Simulation summary

[r2SCAN] CrOCl, sheet: electron effective mass m* = 1.22 m0
[PBEsol] ScAlO3 in I4/mcm, under 4 GPa pressure: electron effective mass m* = 1.16 m0
[LDA] ordered BaZr0.5Ti0.5O3 in Fm-3m, ε_[001] = +1%, uniaxial: electron effective mass m* = 0.57 m0
[LDA] ordered Sn0.5Ge2.5N4 in Pm: electron effective mass m* = 0.22 m0